the (010) TiNb2N3 surface (Cmcm) (15.3 Å film) was studied in DFT-PBEsol, where its workfunction equals 3.7 eV.
A neutral Te antisite on the Pb site (TePb) in a sheet of PbSiCTe (36-atom cell) was studied in DFT-HSE06 (remark: doubtful), where its electron affinity equals 3.1 eV.
the (110) Rb2ClBr surface (P4/mmm) (5.8 Å film) was studied in PBE0@PBE, where its calculated smallest direct gap equals 5.779 eV.
the (11-20) A-type Y2O3 surface (P-3m1) (3.6 Å film) was studied in DFT-PBE, where its electron affinity equals 1.8 eV. Experiment gives Y2O3 (Ia-3) an electron affinity of 1.84 eV.